{"formula": "KCN", "sg": "No. 166", "xc": "HSE06", "atomic volume [A^3/atom]": 20.0}
{"formula": "bct Fe₃B", "xc": "r2SCAN", "magnetization M [Bohr magnetons per atom]": 1.82}